Q: What does rev-vdW-DF2//r2SCAN+rVV10 give for the etch step *GaF2 + HF(g) → *GaF2-F + H (on 1 O) (HF splitting its H-F bond; once the site has reacted with 2 HF) on bare a-InGaZnO4 slab (1.16 nm² surface cell) (remark: not checked against measurements; a surface atom is also pulled from its site; one patch of a glass that a learned potential made; other bonds change too; the product isn't quite the equation's)?
A: The reaction energy from the separated reactants to the product is -0.51 eV.

Q: What does r2SCAN+rVV10 give for the reaction [CH3O3S]* + MoCl5 → Cl* + [CH3O3S]MoCl4 at a full inhibitor layer of methanesulfonic acid (bound by MeSO3H + OH* → CH3SO3* + H2O; 3.4 per nm²), less one molecule per cell, on a-SiO2 with a surface OH coverage of 4.1 per nm² (1.45 nm² supercell) (remark: not checked against measurements; one patch of a glass that a learned potential made; the slab has a lower form)?
A: The ΔE_rxn (separated reactants → adsorbed products) is -0.27 eV and the reaction energy to the fully separated products, referenced to the separated reactants is 0.31 eV.